Calculated properties

Mg$_8$Ru$_3$RhIr$_2$Au$_2$ (Pm, no. 6) was studied in PET-OMAD-S (machine-learned potential), where its transverse sound velocity v$_t$ of the polycrystalline aggregate equals 2.469 km/s and its elastic Debye temperature θ$_D$ equals 332.5 K.
Hf2TaRh3Zn6 (Cmm2) was studied in r2SCAN meta-GGA, where its transverse sound velocity v$_t$ of the polycrystalline aggregate equals 2.279 km/s and its elastic Debye temperature θ$_D$ equals 305.5 K.
Within DFT (PBEsol), B$_4$PAsSb$_2$ (R3m, no. 160) is found to have a transverse sound velocity v$_t$ of the polycrystalline aggregate of 4.414 km/s and an elastic Debye temperature θ$_D$ of 584.6 K.
Within PET-MAD-S 1.6 (machine-learned potential), Ta3C2N (Ama2) is found to have a transverse sound velocity v$_t$ of the polycrystalline aggregate of 3.312 km/s and an elastic Debye temperature θ$_D$ of 480.6 K.
Within PET-MAD-S 1.6 (machine-learned potential), ordered Ag$_4$Al$_{1.5}$Ga$_{1.5}$ (Pm, no. 6) is found to have a transverse sound velocity v$_t$ of the polycrystalline aggregate of 1.655 km/s and an elastic Debye temperature θ$_D$ of 217.1 K.
Ti$_4$CoNiAl$_5$ (Pm, no. 6) was studied in MACE-MPA-0 (machine-learned potential), where its transverse sound velocity v$_t$ of the polycrystalline aggregate equals 3.436 km/s and its elastic Debye temperature θ$_D$ equals 462.4 K.
InAl$_3$P$_3$Sb (Pm, no. 6) was studied in MACE-MPA-0+D3(BJ) (machine-learned potential), where its transverse sound velocity v$_t$ of the polycrystalline aggregate equals 3.009 km/s and its elastic Debye temperature θ$_D$ equals 351.2 K.
Pd$_3$Pt$_3$AlIn (C2/m, no. 12) was studied in HSE06 hybrid DFT, where its transverse sound velocity v$_t$ of the polycrystalline aggregate equals 2.105 km/s and its elastic Debye temperature θ$_D$ equals 284.0 K.
Co$_2$Cu$_5$ (R$\bar{3}$m, no. 166) was studied in DFT (PBEsol), where its transverse sound velocity v$_t$ of the polycrystalline aggregate equals 2.834 km/s and its elastic Debye temperature θ$_D$ equals 424.5 K.
Within PET-OMAD-S (machine-learned potential), Cd8SeSTe6 (Pm) is found to have a transverse sound velocity v$_t$ of the polycrystalline aggregate of 1.578 km/s and an elastic Debye temperature θ$_D$ of 166.1 K.
Mg8Si3Ge (Pm-3m) was studied in DFT (PBEsol), where its transverse sound velocity v$_t$ of the polycrystalline aggregate equals 4.375 km/s and its elastic Debye temperature θ$_D$ equals 519.3 K.
Within MACE-MPA-0 (machine-learned potential), Sc4Ti2Zn7 (R3m) is found to have a transverse sound velocity v$_t$ of the polycrystalline aggregate of 2.585 km/s and an elastic Debye temperature θ$_D$ of 332.3 K.
Within Hartree-Fock, Al$_2$Si$_2$S$_5$O (Cm, no. 8) is found to have a transverse sound velocity v$_t$ of the polycrystalline aggregate of 4.593 km/s and an elastic Debye temperature θ$_D$ of 577.5 K.
Within PET-MAD-S 1.6 (machine-learned potential), Ag$_5$AuCu$_{10}$ (Immm, no. 71) is found to have a transverse sound velocity v$_t$ of the polycrystalline aggregate of 2.013 km/s and an elastic Debye temperature θ$_D$ of 280.9 K.
Within SevenNet-0 (machine-learned potential), Zn$_2$ZrTi$_2$SnO$_{10}$ (Cm, no. 8) is found to have a transverse sound velocity v$_t$ of the polycrystalline aggregate of 3.033 km/s and an elastic Debye temperature θ$_D$ of 434.5 K.